Calculated properties

| crystal | space group | system | method | remark | segregation energy per He atom from the bulk to the relaxed fracture surface (negative for an embrittler) [eV] | relative change in relaxed work of separation with respect to the pure crystal [%] | ideal work of separation to form two relaxed surfaces [J m-2] |
|---|---|---|---|---|---|---|---|
| Ir (iridium) | Fm-3m | cleavage fracture along a (111) sheet of He_i defects, 1 He per 4 primitive in-plane unit cells (planar density 3.91 × 10¹⁴ cm⁻²), electrically neutral cell, fracture plane between layers initially 2.22 Å apart | RPBE on rescaled r²SCAN geometries | not checked against measurements | -6.51 | -96.2 | 0.159 |